{"formula": "a 4-layer stack of GaS in AbbA CaaC AccA CbbC stacking", "case": "sites lettered from the bottom, anions in capitals", "xc": "rev-vdW-DF2", "remark": "not checked against measurements", "mean on-site electrostatic potential of layer 2 with respect to that of layer 1 (layers labeled from the bottom) [mV]": 25.9, "mean on-site electrostatic potential of layer 3 with respect to that of layer 2 (layers labeled from the bottom) [mV]": 0.0, "mean on-site electrostatic potential of layer 4 with respect to that of layer 3 (layers labeled from the bottom) [mV]": -25.9}
{"formula": "few-layer MoSe2 (N = 5) with AbA BcB CaC BcB AbA stacking", "case": "stacking listed bottom to top, anions in uppercase", "xc": "rev-vdW-DF2", "remark": "not checked against measurements", "mean on-site electrostatic potential of layer 2 with respect to that of layer 1 (layers labeled from the bottom) [mV]": -43.5, "mean on-site electrostatic potential of layer 3 with respect to that of layer 2 (layers labeled from the bottom) [mV]": -52.1, "mean on-site electrostatic potential of layer 4 with respect to that of layer 3 (layers labeled from the bottom) [mV]": 52.1, "mean on-site electrostatic potential of layer 5 with respect to that of layer 4 (layers labeled from the bottom) [mV]": 43.5}
{"formula": "4L GaSe (AbbA/CaaC/AbbA/BccB)", "case": "stacking listed bottom to top, anions in uppercase", "xc": "HSE06 on r²SCAN+rVV10 geometries", "remark": "not checked against measurements", "mean on-site electrostatic potential of layer 2 with respect to that of layer 1 (layers labeled from the bottom) [mV]": 23.9, "mean on-site electrostatic potential of layer 3 with respect to that of layer 2 (layers labeled from the bottom) [mV]": -15.7, "mean on-site electrostatic potential of layer 4 with respect to that of layer 3 (layers labeled from the bottom) [mV]": -23.6}
{"formula": "a 4-layer stack of MoSi2N4 in AbBcBbA CaAbAaC AbBcBbA BcCaCcB stacking", "case": "sites lettered from the bottom, anions in capitals", "xc": "optB86b-vdW", "remark": "not checked against measurements", "mean on-site electrostatic potential of layer 2 with respect to that of layer 1 (layers labeled from the bottom) [mV]": -131.0, "mean on-site electrostatic potential of layer 3 with respect to that of layer 2 (layers labeled from the bottom) [mV]": 135.2, "mean on-site electrostatic potential of layer 4 with respect to that of layer 3 (layers labeled from the bottom) [mV]": 134.2}
{"formula": "WSe2, 6 layers, AbA/CaC/BcB/CaC/AbA/BcB stacking", "case": "stacking listed bottom to top, anions in uppercase", "xc": "rev-vdW-DF2", "remark": "not checked against measurements", "mean on-site electrostatic potential of layer 2 with respect to that of layer 1 (layers labeled from the bottom) [mV]": 62.3, "mean on-site electrostatic potential of layer 3 with respect to that of layer 2 (layers labeled from the bottom) [mV]": 52.3, "mean on-site electrostatic potential of layer 4 with respect to that of layer 3 (layers labeled from the bottom) [mV]": -52.2, "mean on-site electrostatic potential of layer 5 with respect to that of layer 4 (layers labeled from the bottom) [mV]": -53.6, "mean on-site electrostatic potential of layer 6 with respect to that of layer 5 (layers labeled from the bottom) [mV]": -62.2}